We ran optB88-vdW//rev-vdW-DF2 on Mo(CH2CHCH2)Cp(CO)2 adsorbed on Mo(110) (remark: the same calculation in rev-vdW-DF2 missed its lab check) and found that its adsorption energy (negative if bound) is -4.85 eV and its formation energy (against Mo(s), CH4(g), H2O(g) and H2(g)) is 7.36 eV.
We ran CCSD(T)//ωB97X-D3(BJ) on gaseous CrO2H2 (name: dihydridodioxochromium) (remark: not checked against measurements) and found that its vertical electron affinity is 2.37 eV and its adiabatic electron affinity is 3.04 eV.
We ran LAK on r²SCAN geometries on an O atom (neighbours In at 2.12 Å (which has 5 O), In at 2.21 Å (4 O), In at 2.23 Å (6 O), In at 2.24 Å (6 O); 2.43 Å from the defect) at an O vacancy holding one H (charge 0; as H on metal; the missing O was bonded to 2 In, 1 Ga and 1 Zn; nearest metals In at 2.0 Å, In at 2.1 Å, In at 2.5 Å, Zn at 2.6 Å and Ga at 3.2 Å) in amorphous In-Ga-Zn oxide (In:Ga:Zn = 3:1:1) (remark: not checked against measurements; a learned potential made the glass; this form is never the stable one in HSE06) and found that its isotropic ¹⁷O hyperfine coupling is -62.3 MHz, its principal ¹⁷O hyperfine value (smallest in size) is -49.4 MHz, its principal ¹⁷O hyperfine value (middle in size) is -49.6 MHz and its principal ¹⁷O hyperfine value (largest in size) is -87.9 MHz.
When the H-loss step CH2CCHC(CH2)OH* → CH2CCHC(CH2)O* + H* on the ScSi(010) slab (Sc/Si-terminated, bulk cell edges c < a < b) is calculated with harmonic transition-state theory on RPBE//rev-vdW-DF2, the log10 of the forward rate constant in s⁻¹ (200 °C) is 9.0, the log10 of the forward rate constant in s⁻¹ (300 °C) is 9.7, the log10 of the forward rate constant in s⁻¹ (400 °C) is 10.1, the log10 of the backward rate constant in s⁻¹ (300 °C, per site at unit coverages) is -0.9 and the log10 of the reaction probability per collision from the gas (300 °C) is 0.0.
When the reaction Cl* + H* → HCl(g) (recombinative desorption) at neighbouring atoms of two dimers in one row (Si-Cl and Si-H) on H-terminated Si(001)-(2×1) apart from the reaction site, with one subsurface P atom directly below the reaction site (cell cross-section 2.36 nm² parallel to the surface) is calculated with rev-vdW-DF2//r²SCAN+rVV10 (remark: r2SCAN+rVV10 missed its lab check on barriers), the activation barrier is 1.86 eV, the reverse barrier (from the adsorbed products) is 0.03 eV and the overall barrier (largest rise from any state to a later one, desorption included) is 2.00 eV.
We ran CCSD(T)//ωB97X-D3(BJ) on dissociative electron capture by gaseous TaO(OH)3 to form the TaO(OH)2⁻ anion and neutral OH (remark: not checked against measurements) and found that its thermochemical threshold energy at 0 K is 4.23 eV.
We ran harmonic transition-state theory on optB88-vdW//rev-vdW-DF2 on AlCl2I* → AlClI* + Cl* on Al/Rh-terminated RhAl(110) (remark: the same calculation in rev-vdW-DF2 missed its lab check on barriers; the saddle has no imaginary mode on a rigid slab) and found that its log10 of the reaction probability per collision from the gas (300 °C) is 0.0.
When CHCHCHC* → CCHCHC* + H* on W(110) is calculated with optB88-vdW//rev-vdW-DF2 (remark: not checked against measurements), the reaction energy (each species adsorbed separately) is -0.36 eV.
We ran DFT-r2SCAN on an O atom (bonded to 3 In and 1 Zn; 3.54 Å from the defect) at interstitial H (charge +1; as a hydroxyl; nearest metals Zn at 2.2 Å, Zn at 2.6 Å, In at 2.6 Å, In at 2.7 Å and In at 2.8 Å) in amorphous In-Ga-Zn oxide (In:Ga:Zn = 4:2:3) (remark: not checked against measurements; a learned potential made the glass; without the cell's charged background, about 0.2 eV higher per unit of positive charge; with the core hole its sign may differ) and found that its initial-state O 1s binding-energy shift (relative to its element's mean in the defect-free film) is 0.36 eV and its initial-state O 1s binding-energy shift (relative to the same atom without the defect) is 0.21 eV.
When gaseous Ru(OMe)⁺ (quintet, cation of: methoxoruthenium) is calculated with B2GP-PLYP-D3(BJ)//ωB97X-D3(BJ) (remark: the singlet is spin-contaminated, so the true gap may differ much), the electronic energy of the singlet relative to the quintet is 0.76 eV.
We ran scalar-relativistic Hartree-Fock on an isolated Cl⁰–Zr⁰ atom pair (lowest potential curve found, separated-atom asymptote set to zero) (remark: not checked against measurements) and found that its interaction energy (1.2 Å apart) is 56.50 eV, its interaction energy (1.3 Å apart) is 37.68 eV, its interaction energy (1.4 Å apart) is 24.50 eV, its interaction energy (1.5 Å apart) is 15.38 eV, its interaction energy (1.6 Å apart) is 9.011 eV and its interaction energy (1.8 Å apart) is 1.468 eV.
We ran r²SCAN+rVV10 on one H2 molecule in a-Si4O5N2 (diffusion bottleneck of a single cell, in an Si7N1O6 ring, centered 1.79 Å from the closest atom of the guest-free glass, closest contact d(H–O) = 2.20 Å) (remark: not checked against measurements; a learned potential made the glass) and found that its barrier to permeation (highest point of the easiest path through the glass, relative to the free gas) is 0.85 eV, its barrier to diffusion (highest point of the easiest path through the glass, relative to the lowest site) is 0.96 eV and its zero-point correction to the barrier to permeation is 0.13 eV.
When Si at the Σ7 (321)[-111] symmetric tilt grain boundary in fcc Rh (most stable site, one solute atom per 0.81 nm²) is calculated with DFT-r2SCAN, the shortest Si-Rh distance from the solute is 2.36 Å, the Bader charge of the Si solute is 0.92 e and the Voronoi volume of the Si solute is 12.8 Å³.
When a Si dangling bond (backed by two Si and one Ge) with added H near the interface of HfO2/SiO2 on Si0.5Ge0.5(001) strained to Si (0.6 Å into Si0.5Ge0.5 from interface 4, the lower-side (001) Si0.5Ge0.5–SiO2 interface) is calculated with DFT-r2SCAN (remark: one site in one model; a lower structure may be missing; the same calculation in HSE06 missed its lab check), the binding energy (positive if bound) relative to interstitial H 6.7 Å into the Si0.5Ge0.5 (Fermi level at mid-gap of Si0.5Ge0.5) is 2.19 eV and the binding energy (positive if bound) relative to interstitial H 6.7 Å into the Si0.5Ge0.5 (Fermi level at the CBM of Si0.5Ge0.5) is 1.77 eV.
We ran ωB97M-V/SMD//B3LYP-D4 on Mo-O bond breaking by H2O, with assistance from NH3, in the water-solvated MoO2(OH)-OMoO2OH cluster model of MoO3 (3 extra explicit H2O, [etchant] = 1 M, hydrolysis pathway) (remark: this method missed its lab check; includes the metal's uptake of water; the metal may hold too few waters; forms with a further bridge, which can be much lower, were left out) and found that its Gibbs energy of the reactant complex relative to the separated reactants (25 °C) is -53.2 kJ/mol, its Gibbs energy of the transition state relative to the separated reactants (Mo-O breaks and H transfer, 25 °C) is -21.1 kJ/mol and its Gibbs energy of the product complex relative to the separated reactants (25 °C) is -26.4 kJ/mol.
When the reaction O-H* + Ge2H6 → O-GeH3* + GeH4 on amorphous SiO2 with 4.1 OH/nm² (cell footprint 1.45 nm²) is calculated with rev-vdW-DF2//r²SCAN+rVV10 (remark: r2SCAN+rVV10 missed its lab check on barriers; one patch of a glass that a learned potential made; the slab has a lower form), the activation barrier (from the adsorbed state) is 2.01 eV and the transition-state energy (relative to the separated reactants) is 1.48 eV.
When a single Cu adatom on Cu(100) with Sn in a quarter of its top layer is calculated with DFT-PBEsol (remark: not checked against measurements; the adatom is partly embedded, or the surface buckles under it; probably depends on the cell's size; the added element's arrangement is assumed), the barrier for exchange with a surface atom is 0.441 eV.
We ran r²SCAN+rVV10 on wz-GaN with a cation-site Y concentration of 33.3% (biaxially strained (-1%) (0001) film, single Ga32Y16N48 SQS, coherent polarization reversal through the layered hexagonal phase) (remark: this method missed its lab check; real films switch at far lower fields) and found that its intrinsic coercive field from the path's steepest slope (forward) is 30.6 MV/cm and its intrinsic coercive field from the path's steepest slope (backward) is 31.2 MV/cm.
We ran LAK ΔSCF on r²SCAN geometries on an O atom (neighbours Ga at 1.83 Å (which has 4 O), Ga at 1.89 Å (4 O), Zn at 2.01 Å (4 O)) in amorphous In-Ga-Zn oxide (In:Ga:Zn = 1:3:2) (defect-free, quenched sample 4) (remark: not checked against measurements; a learned potential made the glass) and found that its core-level O 1s binding-energy shift (relative to its element's mean in the defect-free film) is 0.15 eV.
When an O atom (bonded to 1 In, 1 Ga and 1 Zn; 2.57 Å from the defect) at interstitial H (charge -1; as a hydroxyl; nearest metals Zn at 2.5 Å, In at 2.7 Å, In at 2.7 Å, Zn at 3.1 Å and In at 3.3 Å) in a-InGaZnO4 (low density, 5.24 g/cc) is calculated with HSE06 on r²SCAN geometries (remark: such values missed their lab check; a learned potential made the glass; it may ionize in a larger cell; metals trap two of the electrons, and in HSE06 such forms are almost never as stable as charge +1; includes a lasting rearrangement of the glass), the quadrupole coupling C_Q of ¹⁷O is 4.24 MHz.
We ran rev-vdW-DF2 on HCO_ads → CO_ads + H_ads on silicon-terminated TaSi2(10-12) (remark: this method missed its lab check; the surface itself rearranges) and found that its activation barrier from the adsorbed reactant is 0.84 eV.
When the gas-phase dissociation RuCpH(CO)2 → RuCp(CO)2 + H is calculated with r²SCAN-D4//ωB97X-D3(BJ) (remark: not checked against measurements), the bond dissociation energy at 0 K is 3.12 eV.
We ran LDA on r²SCAN+rVV10 geometries on a free-standing ZrO2 slab (parent phase: tetragonal P42/nmc, orientation: (100), cation layers: 8) (1 adsorbed HF per face per 37 Å² surface unit cell, indices based on a 3.6 × 3.6 × 5.2 Å unit cell) (remark: not checked against measurements; rough, as the bare film leaves this phase) and found that its energy change from the bare film (per HF taken up, negative if favorable) is -2.155 eV.
We ran r²SCAN+rVV10 on CF2 adsorbed on Si(100)-(2×1), with one H on each dimer atom (coverage 0.85 per nm², intact) (remark: not checked against measurements; at best metastable, as a reacted form is lower in r2SCAN+rVV10) and found that its adsorption energy (negative if bound) is -0.20 eV.
We ran r²SCAN ΔSCF on HSE06 geometries on an O atom (bonded to 1 Ga at 1.88 Å, 1 Zn at 1.91 Å, 1 Cu at 2.09 Å and 1 In at 2.27 Å; bonded to the added Cu; 3.4 Å into the amorphous InGaZnO4 from the interface) at Cu on Ga's site with added H (charge 0; spin moment 1 μB; 1.6 Å into the amorphous InGaZnO4 from the interface) in a stack of amorphous Al2O3 on an amorphous InGaZnO4 substrate (remark: atoms' shifts narrowly missed their lab check; one small model of the interface; the mean of any spin-split line) and found that its core-level O 1s binding-energy shift (relative to the mean line inside the amorphous InGaZnO4 without the defect) is -0.32 eV.
We ran PBE0-D3(BJ) on r²SCAN+rVV10 geometries on the reaction Si-O + H2O → Si-OH + H-O of one molecule with one Si-O bond in porous organosilicate glass (SiCOH) with two methyl groups to three Si (modelled as Si27C18O45H54) (at one 1.61 Å bond picked for a low transition state, with the attacked Si bonded to 4 O, and the leaving O to 2 Si at an angle of 148° to the bond) (remark: the same calculation in r2SCAN+rVV10 missed its lab check on reaction energies; the glass is a bond-switching model) and found that its reaction energy (from the free gas and the empty glass, negative if favourable) is -0.19 eV.
We ran PBEsol ΔSCF on r²SCAN+rVV10 geometries on a surface Al atom (bonded to 6 Ru and Al, and to O of the adsorbate; 0.2 Å above the adsorbate-free surface's top heavy atom) beside reacted RuO4 (split into O2Ru (on Al and Ru) and 2 × O (on Al and Ru)) on RuAl(110) (clean surface) (1.00 nm⁻² coverage) (remark: its lab check passed, but had no case like this; other products may be lower) and found that its core-level Al 2p3/2 binding-energy shift (relative to the substrate's own line) is 0.48 eV.
When the gas-phase ion-pair formation e⁻ + OsOCl → OsCl⁺ + O⁻ + e⁻ is calculated with ωB97M-V//ωB97X-D3(BJ) (remark: not checked against measurements), the thermochemical threshold energy at 0 K is 12.99 eV.
We ran DFT-PBEsol on Cd_Al in L12 scandium trialuminide (remark: not checked against measurements) and found that its change in formation energy at a hydrostatic volume change of -1.5% is 44 meV, its change in formation energy at a hydrostatic volume change of +1.5% is -42 meV, its change in formation energy at -2% biaxial strain in the (001) plane in the most favourable orientation is 83 meV, its change in formation energy at +2% biaxial strain in the (001) plane in the most favourable orientation is -103 meV, its change in formation energy at -1% strain under uniaxial stress along [100] in the most favourable orientation is 10 meV and its change in formation energy at +1% strain under uniaxial stress along [100] in the most favourable orientation is -22 meV.
We ran r²SCAN-D4//ωB97X-D3(BJ) on the gas-phase electron-impact dissociative ionization e + RhCl(NH2) → Rh(NH2)⁺ + Cl + 2e (remark: not checked against measurements; a ground state's spin is unsure) and found that its thermochemical threshold energy at 0 K is 11.01 eV.
We ran ωB97M-V//ωB97X-D3(BJ) on the gas-phase dissociation SnF3(OH)⁻ → SnF2(OH)⁻ + F (remark: not checked against measurements) and found that its dissociation energy at 0 K is 2.96 eV.
We ran CCSD(T)//ωB97X-D3(BJ) on the gas-phase EI fragmentation pathway POBr2 + e⁻ → POBr + Br⁺ + 2e⁻ (remark: not checked against measurements) and found that its thermochemical threshold energy at 0 K is 12.65 eV.